HfZrSbAs [P-6m2], (11-20) surface, 9.7 Å film by rev-vdW-DF2 -> work function 4.2 eV
monoclinic Al1 As1 In1 P1(010) surface [Cm], 6.1 Å slab by r²SCAN -> electron affinity 4.7 eV